Simulation summary

r²SCAN run on BaO11Ti5 [P21/c, monoclinic] finished: elastic constant C11 = 245 GPa, elastic constant C12 = 106 GPa, elastic constant C13 = 79.7 GPa, elastic constant C22 = 234 GPa, elastic constant C23 = 69.7 GPa, elastic constant C33 = 273 GPa
r²SCAN run on Na2O3Te [P21/c, monoclinic] finished: elastic constant C46 = 0.5 GPa
r²SCAN run on La4PtZn3 [P4/mmm, tetragonal] finished: elastic constant C11 = 86.5 GPa, elastic constant C12 = 44.5 GPa, elastic constant C13 = 43.1 GPa, elastic constant C33 = 79.5 GPa, elastic constant C44 = 17.9 GPa, elastic constant C66 = 30.5 GPa
r2SCAN+rVV10 run on Ga2Mg3Se6 [R3, rhombohedral] finished: elastic constant C15 = 0.4 GPa
r2SCAN+rVV10 run on CrSbSe3 [P21/m, monoclinic] finished: elastic constant C44 = 8.1 GPa, elastic constant C55 = 11.9 GPa, elastic constant C66 = 32.8 GPa, elastic constant C15 = -0.1 GPa, elastic constant C25 = 1.2 GPa, elastic constant C35 = 0.3 GPa
r²SCAN run on Al3C3Ho [P63/mmc, hexagonal] finished: elastic constant C11 = 373 GPa, elastic constant C12 = 85.4 GPa, elastic constant C13 = 69.9 GPa, elastic constant C33 = 340 GPa, elastic constant C44 = 159 GPa
r²SCAN run on Mg3Rh2Zr [Amm2, orthorhombic] finished: elastic constant C44 = 60.9 GPa, elastic constant C55 = 67.6 GPa, elastic constant C66 = 66.2 GPa
r²SCAN run on CuPdScO4 [Imma] finished: elastic constant C11 = 243 GPa, elastic constant C12 = 113 GPa, elastic constant C13 = 137 GPa, elastic constant C22 = 269 GPa, elastic constant C23 = 130 GPa, elastic constant C33 = 195 GPa
r2SCAN+rVV10 run on C7H7BrN2O [P21, monoclinic] finished: elastic constant C11 = 38.0 GPa, elastic constant C12 = 9.4 GPa, elastic constant C13 = 8.9 GPa, elastic constant C22 = 15.8 GPa, elastic constant C23 = 13.9 GPa, elastic constant C33 = 16.5 GPa
r²SCAN run on N4NbScTi2 [P2/m, monoclinic] finished: elastic constant C46 = 34.9 GPa
r²SCAN run on LaGaSi [Pmma] finished: elastic constant C11 = 145 GPa, elastic constant C12 = 40.6 GPa, elastic constant C13 = 50.9 GPa, elastic constant C22 = 122 GPa, elastic constant C23 = 53.2 GPa, elastic constant C33 = 180 GPa
r²SCAN run on Ca3Cu2Ge4 [C2/m, monoclinic] finished: elastic constant C46 = -8.0 GPa
r²SCAN run on CoRh [P-6m2, hexagonal] finished: elastic constant C11 = 400 GPa, elastic constant C12 = 170 GPa, elastic constant C13 = 150 GPa, elastic constant C33 = 444 GPa, elastic constant C44 = 98.9 GPa
r2SCAN+U run on Sr2CoMoO6 [P21/c] finished: elastic constant C11 = 239 GPa, elastic constant C12 = 94.5 GPa, elastic constant C13 = 123 GPa, elastic constant C22 = 233 GPa, elastic constant C23 = 101 GPa, elastic constant C33 = 220 GPa
r2SCAN+rVV10 run on Bi2CoHo6 [P-62m, hexagonal] finished: elastic constant C11 = 98.1 GPa, elastic constant C12 = 60.1 GPa, elastic constant C13 = 41.0 GPa, elastic constant C33 = 95.8 GPa, elastic constant C44 = 47.6 GPa
r2SCAN+rVV10 run on La3Al2I2 [C2/m] finished: elastic constant C11 = 93.6 GPa, elastic constant C12 = 14.9 GPa, elastic constant C13 = 18.6 GPa, elastic constant C22 = 81.9 GPa, elastic constant C23 = 30.9 GPa, elastic constant C33 = 66.1 GPa
r²SCAN run on NiP4 [C2/m, monoclinic] finished: elastic constant C46 = 28.7 GPa
r²SCAN run on CoS8Zr4 [C2/m, monoclinic] finished: elastic constant C46 = -8.8 GPa
r²SCAN run on Hf2Rh3Sn [P-3m1, trigonal] finished: elastic constant C11 = 268 GPa, elastic constant C12 = 165 GPa, elastic constant C13 = 134 GPa, elastic constant C33 = 229 GPa, elastic constant C44 = 9.5 GPa, elastic constant C14 = -4.3 GPa
r2SCAN+rVV10 run on Ba6OSb3 [Cmc21, orthorhombic] finished: elastic constant C44 = 7.2 GPa, elastic constant C55 = 8.0 GPa, elastic constant C66 = 3.7 GPa
r²SCAN run on H5Na3O16Se4 [P-1, triclinic] finished: elastic constant C24 = 2.6 GPa, elastic constant C25 = 5.7 GPa, elastic constant C26 = 0.4 GPa, elastic constant C34 = 5.0 GPa, elastic constant C35 = 5.0 GPa, elastic constant C36 = 0.6 GPa
r2SCAN+U run on NiO3Ti [P1, triclinic] finished: elastic constant C11 = 342 GPa, elastic constant C12 = 135 GPa, elastic constant C13 = 156 GPa, elastic constant C22 = 295 GPa, elastic constant C23 = 125 GPa, elastic constant C33 = 334 GPa
r²SCAN run on Sc2PtSe [Cmcm] finished: elastic constant C44 = 52.4 GPa, elastic constant C55 = 71.4 GPa, elastic constant C66 = 28.2 GPa
r²SCAN run on GaYb2 [Pnma, orthorhombic] finished: elastic constant C11 = 38.5 GPa, elastic constant C12 = 31.2 GPa, elastic constant C13 = 22.6 GPa, elastic constant C22 = 78.1 GPa, elastic constant C23 = 28.6 GPa, elastic constant C33 = 80.4 GPa
r²SCAN run on Cu5InSi [P4/mmm, tetragonal] finished: elastic constant C11 = 190 GPa, elastic constant C12 = 81.8 GPa, elastic constant C13 = 109 GPa, elastic constant C33 = 176 GPa, elastic constant C44 = 50.5 GPa, elastic constant C66 = 30.3 GPa
r²SCAN run on Tl2(IO3)3 [P-1] finished: elastic constant C24 = 2.1 GPa, elastic constant C25 = -2.5 GPa, elastic constant C26 = 1.9 GPa, elastic constant C34 = 1.4 GPa, elastic constant C35 = 2.1 GPa, elastic constant C36 = 6.1 GPa
r2SCAN+U run on Ni5O8 [Imm2, orthorhombic] finished: elastic constant C11 = 277 GPa, elastic constant C12 = 86.6 GPa, elastic constant C13 = 103 GPa, elastic constant C22 = 242 GPa, elastic constant C23 = 129 GPa, elastic constant C33 = 209 GPa
r2SCAN+rVV10 run on SnTe4Zn2 [P-42m, tetragonal] finished: elastic constant C11 = 53.7 GPa, elastic constant C12 = 25.3 GPa, elastic constant C13 = 30.6 GPa, elastic constant C33 = 55.3 GPa, elastic constant C44 = 29.8 GPa, elastic constant C66 = 25.9 GPa
r²SCAN run on As2GeS3Y6 [C2/m, monoclinic] finished: elastic constant C46 = -9.2 GPa
r²SCAN run on Ba2AgIn2 [C2/m] finished: elastic constant C46 = 1.4 GPa
r2SCAN+U+rVV10 run on HMoO9S2 [P21/c, monoclinic] finished: elastic constant C11 = 47.8 GPa, elastic constant C12 = 22.2 GPa, elastic constant C13 = 20.0 GPa, elastic constant C22 = 116 GPa, elastic constant C23 = 54.6 GPa, elastic constant C33 = 74.6 GPa
r²SCAN run on F6Mg2Sr [P-31m, trigonal] finished: elastic constant C11 = 127 GPa, elastic constant C12 = 56.4 GPa, elastic constant C13 = 53.8 GPa, elastic constant C33 = 91.8 GPa, elastic constant C44 = 43.5 GPa, elastic constant C15 = 15.8 GPa